Calculated properties

formula, symmetry, system, method, result
Cu3Sn4, C2/m, -, GGA-PBEsol, density of states N(E) averaged over approximately E_F ± 0.2 eV 0.387 states/eV per atom; isotropic shear modulus μ (Hill approximation) 26.94 GPa; VRH-averaged elastic modulus E 72.96 GPa; VRH Poisson's ratio 0.354; polycrystalline longitudinal elastic wave velocity v_l 3.857 km/s; S-wave velocity of the polycrystalline material 1.833 km/s
tetragonal FePdCu₂, P4mm, -, DFT-LDA, density of states N(E) averaged over approximately E_F ± 0.2 eV 0.670 states/eV per atom; average Fermi velocity 3.998 10⁵ m/s; degree of spin polarisation around E_F -47.42 %; largest single-site spin moment (m_max) 2.679 Bohr magnetons
PtAg2Cu3, P2/m, on the lattice of NiAg2Cu3, TM, density of states N(E) averaged over approximately E_F ± 0.2 eV 0.304 states/eV per atom
hexagonal Mg₄IrAuIn₂, P6̄m2, -, r²SCAN, density of states N(E) averaged over approximately E_F ± 0.2 eV 0.344 states/eV per atom